clean Si(100)-p(2×2) with buckled dimers, reaction SiH4 → SiH3* + H*, 1.18 nm² periodic slab model by optB88-vdW//r²SCAN+rVV10 (remark: r2SCAN+rVV10 missed its lab check on barriers; a lower path may exist) → activation barrier relative to the adsorbed state 0.36 eV, transition-state level, with the zero of energy at the separated reactants -0.06 eV
otherwise clean Ge(001)-2×1, with one Sb atom as the first atom's partner in its dimer, reaction Cl* + H* → HCl(g) (recombinative desorption) at neighbouring atoms of two dimers in one row (Ge-Cl and Ge-H), 2.56 nm² cell by RPBE//r²SCAN+rVV10 (remark: r2SCAN+rVV10 missed its lab check on barriers; no saddle was found) → activation energy barrier (Ea) 1.39 eV
a-SiO2 with 4.1 OH/nm², reaction O-H* + (O)2AlMe* → (O)3Al* + CH4 (later ligand exchange; following O-H* + AlMe3 → O-AlMe2* + CH4 and then O-H* + O-AlMe2* → (O)2AlMe* + CH4; the grafted Al is bonded to two O and one OH of the surface), 1.45 nm² simulation cell by HSE06-D3(BJ)//r²SCAN+rVV10 (remark: r2SCAN+rVV10 missed its lab check on barriers; one patch of a glass that a learned potential made) → activation energy barrier (Ea) 1.05 eV
β-Si3N4 (0001) surface with NH2 and NH densities of 6.0 and 6.0 nm⁻², respectively, reaction N-H* + N-Hf(NMe2)3* → (N)2Hf(NMe2)2* + HNMe2 (later ligand exchange; following N-H* + Hf(NMe2)4 → N-Hf(NMe2)3* + HNMe2; the grafted Hf is bonded to one NH and one NH2 of the surface), 1.50 nm² simulation cell by r²SCAN+rVV10 (remark: this method missed its lab check on barriers) → activation energy barrier (Ea) 0.65 eV, Ea,rev (from adsorbed products) 0.66 eV, energetic span of the reaction path, desorption included (largest rise from any state to a later one) 0.79 eV
otherwise bare Si(001)-(2×1) with one Ge atom immediately beneath the site, reaction H* + H* → H2(g) (recombinative desorption) at the two atoms of one dimer (Si-H and Si-H), 2.36 nm² simulation cell by RPBE//r²SCAN+rVV10 (remark: r2SCAN+rVV10 missed its lab check on barriers) → activation energy barrier (Ea) 2.33 eV, Ea,rev (from adsorbed products) 0.65 eV
otherwise hydrogen-covered silicon (001)-(2×1) surface, reaction SiHCl3(g) → SiHCl2* + Cl* (dissociative adsorption; SiHCl2 goes to the C atom and Cl to the Si atom) at the two atoms of one dimer (bare Si and bare C), 2.36 nm² simulation cell by ωB97M-V//r²SCAN+rVV10 (remark: r2SCAN+rVV10 missed its lab check on barriers) → Ea from the adsorbed state 0.22 eV, ΔE‡ measured from the infinitely separated reactants -0.29 eV, reverse barrier 2.53 eV, ΔE‡_overall, largest rise from any state to a subsequent one 0.22 eV
Ge(100)-(2×1), with one H on each dimer atom, reaction Ge-H* + Hf(NMe2)4 → Ge-Hf(NMe2)3* + HNMe2 (ligand exchange on a hydrogen-ended surface), 1.28 nm² cell by RPBE//r²SCAN+rVV10 (remark: not checked against measurements) → Ea from the adsorbed state 0.26 eV, ΔE‡ measured from the infinitely separated reactants 0.79 eV, Ea,rev (from adsorbed products) 0.03 eV, energetic span of the reaction path, desorption included (largest rise from any state to a later one) 0.79 eV
W(110), with half a layer of O in threefold hollows (2×1), etch step HCl(g) → Cl (on 3 W) + H (on 1 O) (HCl splitting its H-Cl bond, starting over W and O), 1.13 nm² cell by r²SCAN+rVV10 (remark: not checked against measurements; no saddle was found) → reaction barrier with respect to the path's starting point 0.00 eV
otherwise unpassivated AlN(10-10) surface, reaction Cl* + H* → HCl(g) (recombinative desorption) at two bonded surface atoms (Al-Cl and N-H), 1.23 nm² simulation cell by ωB97M-V//r²SCAN+rVV10 (remark: r2SCAN+rVV10 missed its lab check on barriers; no saddle was found) → activation energy barrier (Ea) 3.51 eV
hydroxylated monoclinic-phase ZrO2 (-111), bridging OH site density 4.5 per nm², reaction O-H* + O-HfCl3* → (O)2HfCl2* + HCl (later ligand exchange; following O-H* + HfCl4 → O-HfCl3* + HCl; the grafted Hf is bonded to two O and one OH of the surface), 1.33 nm² simulation cell by ωB97M-V//r²SCAN+rVV10 (remark: r2SCAN+rVV10 missed its lab check on barriers; the saddle may be that of another motion) → activation energy barrier (Ea) 1.70 eV, Ea,rev (from adsorbed products) -0.02 eV, energetic span of the reaction path, desorption included (largest rise from any state to a later one) 2.27 eV
amorphous MoO3, OH coverage 4.1 nm⁻² (native MoOx model), reaction O-H* + HfCp2Cl2 → O-Hf(C5H5)2Cl* + HCl (HfCp2Cl2 = dichlorobis(cyclopentadienyl)hafnium), 1.46 nm² periodic slab model by rev-vdW-DF2//r²SCAN+rVV10 (remark: r2SCAN+rVV10 missed its lab check on barriers; from a constrained structure, not a true saddle; one patch of a glass that a learned potential made) → activation barrier relative to the adsorbed state -0.07 eV, transition-state level, with the zero of energy at the separated reactants -0.93 eV
β-ZrF4(100) with one extra ZrF4 unit, ligand transfer F* + Hhfac → hfac* + HF, which hands hfac to the added Zr atom (originally bonded to 6 F), in-plane supercell area: 1.54 nm2 by HSE06-D3(BJ)//r²SCAN+rVV10 (remark: r2SCAN+rVV10 missed its lab check on barriers; a lower path may exist; the saddle may be that of another motion) → Ea from the adsorbed state 1.04 eV, relative energy of the transition state, with the separated reactants as zero -0.01 eV, reverse activation barrier relative to the adsorbed products 0.03 eV
hydrogenated amorphous silicon carbonitride (SiCN:H) with 21% H (modelled as Si46N32C26H28), reaction Si-N + H2O → Si-OH + H-N of one molecule with one Si-N bond, mean over 3 typical bonds by rev-vdW-DF2 on r²SCAN+rVV10 geometries (remark: barely checked against measurements; the glass is a bond-switching model; this glass's gap and easiest reactions may be those of defects; probably about 0.2 eV too low, to judge by coupled cluster on molecules; many such bonds gave no path; at some sites the attacked bond doesn't fully break; at some sites a higher saddle may lie on the way; at some sites it includes the molecule's move from another atom, where it may react more easily) → energy barrier relative to the most stable pre-reaction complex at the bond 1.69 eV
bare Ru(0001), reaction Mo(cht)(CO)3 → C10H7MoO3* + H* (by C-H scission; Mo(cht)(CO)3 = tricarbonyl(cycloheptatriene)molybdenum), 1.01 nm² cell by RPBE//r²SCAN+rVV10 (remark: r2SCAN+rVV10 missed its lab check on barriers; the adsorbed molecule has a nearly broken bond) → activation barrier relative to the adsorbed state 0.82 eV
amorphous Al2SiO5, reaction Si-O + NH3 → Si-NH2 + H-O of one molecule with one Si-O bond, at one 1.6 Å bond picked for a low product, with the attacked Si bonded to 4 O, and the leaving O to 1 Si and 1 Al at an angle of 156° to the bond by r²SCAN on r²SCAN+rVV10 geometries (remark: barely checked against measurements; a learned potential made the glass; other bonds change too; probably about 0.2 eV too low, to judge by coupled cluster on molecules; the search is unsure in glasses with a metal; the highest of 3 saddles; includes the molecule's move from another atom, where it may react more easily; a higher saddle may lie on the way) → energy barrier relative to the most stable pre-reaction complex at the bond 2.29 eV
a-HfO2 (6.7 OH/nm²), reaction C3H7O* → C3H6 + O* + H* at a full inhibitor layer of isopropanol (bound by iPrOH + OH* → C3H7O* + H2O; 5.0 per nm²), 1.19 nm² periodic slab model by optB88-vdW//r²SCAN+rVV10 (remark: r2SCAN+rVV10 missed its lab check on layers' densities and losses; a lower path may exist; one patch of a glass that a learned potential made) → kinetic barrier 1.77 eV
clean TiN(100), reaction Ru(C6H6)(chd) → Ru(chd)* + C6H6* (Ru(C6H6)(chd) = (benzene)(1,3-cyclohexadiene)ruthenium) at a full inhibitor layer of aniline (bound by aniline → C6H6N* + ½ H2; 4.5 per nm²), less one molecule per cell,, 1.78 nm² periodic slab model by r²SCAN+rVV10 (remark: not checked against measurements; from a constrained structure, not a true saddle; its electronic state is in doubt) → activation barrier relative to the adsorbed state 3.21 eV
amorphous Na2Si2O5, reaction Si-O + H2O → Si-OH + H-O of one molecule with one Si-O bond, at one 1.67 Å bond picked for a low product, with the attacked Si bonded to 4 O, and the leaving O to 2 Si and 1 Na at angles of 92° and 150° to the bond by rev-vdW-DF2 on r²SCAN+rVV10 geometries (remark: barely checked against measurements; a learned potential made the glass; other bonds change too; probably about 0.2 eV too low, to judge by coupled cluster on molecules; the search is unsure in glasses with a metal; includes the molecule's move from another atom, where it may react more easily) → energy barrier relative to the most stable pre-reaction complex at the bond 0.68 eV
InP(100)-(2×2), ending in P dimers with one H each, etch step *In + *PH2 + HF(g) → *In-F + PH3(g) (HF turning PH2 into PH3; once the site has reacted with 1 HF), 1.39 nm² cell by RPBE//r²SCAN+rVV10 (remark: not checked against measurements; a spin crossing wasn't calculated) → Ea from the adsorbed state 0.43 eV, relative energy of the transition state, with the separated reactants as zero 0.24 eV
bare (111) face of copper, reaction CH3S* + H2O → MeSH + OH* at a full inhibitor layer of methanethiol (bound by MeSH → CH3S* + ½ H2; 6.1 per nm²), 1.48 nm² periodic slab model by r²SCAN+rVV10 (remark: this method missed its lab check on layers' densities and losses; a higher saddle may lie on the way; a lower path may exist) → activation barrier relative to the adsorbed state 0.93 eV, transition-state level, with the zero of energy at the separated reactants 0.62 eV
bare (0001) face of cobalt, reaction MoCl5 → MoCl5* (between the inhibitors) at a full inhibitor layer of acetylacetone (enol) (bound by Hacac → C5H7O2* + ½ H2; 2.7 per nm²), 1.47 nm² periodic slab model by rev-vdW-DF2//r²SCAN+rVV10 (remark: not checked against measurements; the adsorbed precursor is ionized, so this holds only at about one per cell; the inhibitors move aside, over an unknown barrier; the top may be a constrained point on the way into the layer) → activation barrier relative to the adsorbed state 1.55 eV
bare α-Al2O3(0001), etch step CH3F(g) → CH3 (on 1 O) + F (on 1 Al) (CH3F breaking its C-F bond), 1.37 nm² cell by RPBE//r²SCAN+rVV10 (remark: not checked against measurements) → Ea from the adsorbed state 1.21 eV, relative energy of the transition state, with the separated reactants as zero 0.76 eV, reverse barrier 1.98 eV
fluorinated anatase TiO2(001), with 4.7 terminal F per nm², etch step *TiF + *O + HF(g) + H2O(g) → *TiF-F + *O-H + H2O(g) (HF splitting its H-F bond over TiF and O, with H2O as the proton's relay), 1.28 nm² cell by rev-vdW-DF2//r²SCAN+rVV10 (remark: not checked against measurements; a barrierless path may exist; a higher saddle may lie on the way; the saddle covers only a later part of the step) → reaction barrier with respect to the path's starting point 0.04 eV, relative energy of the transition state, with the separated reactants as zero -1.16 eV, effective barrier including desorption, defined as the largest rise from any state to a later state 0.68 eV
Cu2O(100) with bridging OH at an areal density of 5.6/nm², standing in for copper's native oxide, reaction MoCl5 → MoCl4* + Cl*, 1.43 nm² periodic slab model by rev-vdW-DF2//r²SCAN+rVV10 (remark: r2SCAN+rVV10 missed its lab check on barriers; a lower path may exist; a spin crossing wasn't calculated; an electron probably moves on adsorption; includes a rearrangement of the surface) → activation barrier relative to the adsorbed state 0.45 eV